Simulation summary

[r2SCAN molecular dynamics] (110)-oriented Si slab with each top Si atom singly terminated by H, recoil ejection of SiH from the surface, SiH with 3 Si-Si bonds to the surface given 10.53 eV of translational energy straight out along the normal, its Si starting 1.22 Å under the highest atom, single run in a 1.25 nm² cell at 0 K: magnetic moment within the SiH's atomic spheres (at 6.55 fs) = 0.00 μB, magnetic moment within the SiH's atomic spheres (at 13.41 fs) = 0.00 μB, magnetic moment within the SiH's atomic spheres (at 21.27 fs) = 0.20 μB, magnetic moment within the SiH's atomic spheres (at 29.22 fs) = 0.26 μB, magnetic moment within the SiH's atomic spheres (at 42.22 fs) = 0.19 μB, magnetic moment within the SiH's atomic spheres (at 55.64 fs) = 0.09 μB